Calculated properties

Formula	Symmetry	Case	Method	Remark	Configurational energy relative to the ordered P-3m1 structure containing 33% unlike pairs [meV/atom]
C$_{3}$NbTaTi	P3m1	-	SevenNet-0 (machine-learned potential)	-	3.172
AlIn$_{2}$P$_{3}$	P-3m1	ordering with P-3m1 symmetry, 17% of pairs unlike	LAK	doubtful: it includes the strain energy of another functional's geometry	6.051